Calculated properties

| compound | symmetry | theory | result |
|---|---|---|---|
| Na$_{3}$Ga$_{3}$SiSe$_{8}$ | P4/nbm, tetragonal | r2SCAN+rVV10 | density 4.15 g/cm³; cohesive energy 3.51 eV/atom |
| Mn$_{3}$Pt | P$\bar{4}$m2, tetragonal | r2SCAN | net magnetic moment 0.00 μB per atom |
| Bi$_{5}$Ru$_{2}$O$_{12}$ | C2/m, monoclinic | r2SCAN | bulk modulus 118 GPa |
| Y$_{3}$C | C2/m, monoclinic | r2SCAN+D4 | largest atomic moment 0.11 μB; size of the spin polarisation at Fermi level 56 % |